First-principles data

Within DFT (LDA), the (1 0 0) face of tetragonal In3P2Sb in I-4m2, tetragonal (6.5 Å film) (remark: doubtful: it includes the strain energy of another functional's geometry) is found to have a surface energy σ of 0.69 J m-2.

Within DFT-PBEsol, orthorhombic Hf2NbCN2 in Pmm2, orthorhombic is found to have a formation enthalpy of -1.49 eV per atom.

cubic Ag-W compound AgW3 in Fm-3m, cubic was studied in SevenNet-0 (machine-learned potential), where its formation enthalpy equals 0.50 eV per atom.

Within DFT-r2SCAN, an iron dopant on a ruthenium site (next to 5 Pd, 3 Re and 4 Ru) in triclinic Re-Ru-Pd compound Re2Ru3Pd3 in P-1, triclinic (1 in 12) (remark: doubtful: it includes the strain energy of another functional's geometry) is found to have a ΔE_sub of -0.04 eV.

Within SevenNet-l3i5 (machine-learned potential), orthorhombic Fe-Pd compound FePd3 in Pmmm, orthorhombic is found to have a mean atomic volume of 14.3 Å³/atom.

An antimony dopant on a tellurium site (site 8 of 8) in monoclinic tungsten molybdenum tin telluride WMo2SnTe8 in Pm, monoclinic (1 in 16) was studied in vdW-DF-C09, where its density of states within about 0.4 eV of the Fermi energy equals 0.488 states/eV per atom.

Within optB86b-vdW, the (10-11) face of trigonal calcium zinc antimonide CaZn2Sb2 in P-3m1, trigonal (13.8 Å film) (remark: doubtful: it includes the strain energy of another functional's geometry) is found to have a surface energy σ of 0.46 J m-2.

A gold dopant on a ruthenium site (next to 4 Co, 4 Nb and 4 Ru) in tetragonal Nb-Ru-Co compound Nb2Ru3Co3 in P-4m2, tetragonal (8.33% Au) was studied in DFT-PBE, where its density of states within about 0.4 eV of the Fermi energy equals 1.023 states/eV per atom.